Calculated properties

r2SCAN run on Hf-Zn-Al compound HfZnAl (Imma, #74) finished: ω_log (r2SCAN) = 16.9 meV, twice the first moment of the Eliashberg function α²F(ω) in r2SCAN = 122 meV²